DFT results

Si dangling bond (backed by three N) after Br addition, near the interface of Si$_{3}$N$_{4}$ on the polar faces of GaN, 1.0 Å deep in a-Si$_{3}$N$_{4}$ on N-face GaN (000-1), interface 2 by HISS (remark: one site in one model; the site was built around H, so may be tight; a lower structure may be missing; the defect moves or rebonds away from this site; not checked against measurements) → energy released on binding a free Br atom, with the defect in charge state +1 both before and after 1.71 eV, energy released on binding a free Br atom, with the defect in charge state 0 both before and after 2.99 eV, bromine binding energy referenced to the isolated atom (Fermi energy at the center of the GaN bandgap, positive if favorable) 1.71 eV, E$_{b}$ vs. free Br atom (E$_{F}$ = E$_{c}$ of GaN, > 0 if bound) 2.73 eV